{"formula": "GeK2Te4", "sg": "P21/c, no. 14", "xc": "r²SCAN", "density ρ [g/cm3]": 4.08, "energy relative to the most stable decomposition products [meV atom⁻¹]": -6, "cohesive energy [eV atom⁻¹]": 2.76, "observed": "GeK2Te4 (monoclinic): density 4.19 g/cm³ (X-ray density from lattice parameters)"}
{"formula": "Ge5Te6", "sg": "C2/m, no. 12", "xc": "r²SCAN", "density ρ [g/cm3]": 6.19, "energy relative to the most stable decomposition products [meV atom⁻¹]": 73, "cohesive energy [eV atom⁻¹]": 2.99, "density of states at the Fermi energy [per eV per atom]": 0.56}